First-principles data

RPBE on r2SCAN geometries gives vacancy-assisted titanium migration in ditungsten carbide (W₂C) [P3̄1m, No. 162] (W-site substitutional–vacancy pair, vacancy also on the W site) (remark: not checked against measurements) an Eb(solute–vacancy), with Eb > 0 for attraction of 0.03 eV.

transition-state theory on HSE06-D3(BJ)//r2SCAN+rVV10 gives the reaction GeH4(g) + Cl* → GeH3* + HCl(g) (exchange with a surface group; the two bonds swap partners) at a surface Ge atom next to Si on Cl-covered Si(001)-2×1 (A = 2.36 nm² per surface cell) (remark: not checked against measurements) a log10(rate/s⁻¹) per free site from the gas at 1 Torr, 400 °C of -7.0, a log10(rate/s⁻¹) per free site from the gas at 1 Torr, 600 °C of -4.6, a log10(rate/s⁻¹) per free site from the gas at 1 Torr, 800 °C of -3.1 and a log10(rate/s⁻¹) per free site from the gas at 1 Torr, 1000 °C of -2.0.

r2SCAN predicts that an O atom (bonded to 1 In and 2 Ga; 3.45 Å from the defect) at interstitial H (charge -1; as a hydroxyl; nearest metals Zn at 2.4 Å, Zn at 2.5 Å, Zn at 2.6 Å, In at 3.3 Å and Ga at 3.4 Å) in amorphous InGaZnO4 of low density (5.53 g/cm³) (remark: not checked against measurements; a learned potential made the glass; it may ionize in a larger cell; metals trap two of the electrons, and in HSE06 such forms are almost never as stable as charge +1; includes a lasting rearrangement of the glass; without the cell's charged background, about 0.2 eV higher per unit of positive charge; with the core hole its sign may differ) has an initial-state O 1s binding energy relative to the average for oxygen in the defect-free film of -0.06 eV and a change in the atom's initial-state O 1s binding energy on introducing the defect of -0.35 eV.

r2SCAN ΔSCF predicts that the complex formed by a magnesium atom occupying a zinc lattice site and a hydrogen interstitial (Mg(Zn)–Hᵢ) in wurtzite zinc oxide [P6₃mc, No. 186] (charge +1, atom: Mg with 4 O at 1.94 to 2.00 Å, part of the defect) (remark: such values missed their lab check, which had only other elements; the frozen core may make Mg's shifts 10 to 20% too large) has a Mg 2p BE shift referenced to the magnesium-on-zinc defect with charge 0 of 0.68 eV, an initial-state Mg 2p binding-energy shift with respect to the Mg_Zn defect with charge 0 of 0.63 eV and a final-state screening term in ΔEB(Mg 2p) relative to Mg_Zn(q = 0) of 0.05 eV.